DFT results

Compound & System & Method & Remark & E_ad (negative values indicate attraction to the surface) [eV] \\
\hline
OH on the bare rhodium (111) surface & coverage 1.01 per nm², intact & vdW-DF2 & the same calculation in r2SCAN+rVV10 missed its lab check & -2.71 \\